DFT results

Q: What does RPA@r2SCAN give for YTaN$_{2}$O (C2/m) (remark: doubtful: it includes the strain energy of another functional's geometry)?
A: The total-energy difference E − E_Fmmm is -16.00 meV/atom.